DFT results

| Crystal | Space group | Method | Result | lab value |
|---|---|---|---|---|
| Na3GdO2(O2) | P6_3/mmc | r2SCAN meta-GGA | maximum local magnetic moment 6.87 μ_B; volume magnetization μ_0M 0.00 T; energy advantage of parallel spin alignment over the best alternative arrangement -5 meV per magnetic atom | - |
| MnScAlO4 | R3m | r2SCAN+U | maximum local magnetic moment 3.98 μ_B; volume magnetization μ_0M 0.00 T; energy advantage of parallel spin alignment over the best alternative arrangement -112 meV per magnetic atom | - |
| LiCaCo2B2 | Cmmm | r2SCAN meta-GGA | maximum local magnetic moment 0.77 μ_B; volume magnetization μ_0M 0.23 T; magnitude of the spin polarisation of the Fermi-level density of states 24 %; energy advantage of parallel spin alignment over the best alternative arrangement 13 meV per magnetic atom | - |
| Th2Zn17-type Gd2Fe17 | - | r2SCAN meta-GGA | maximum local magnetic moment 7.42 μ_B; volume magnetization μ_0M 1.28 T; magnitude of the spin polarisation of the Fermi-level density of states 48 %; energy advantage of parallel spin alignment over the best alternative arrangement -59 meV per magnetic atom | saturation magnetisation 1.02 T (Th2Zn17 type, 4.2 K) |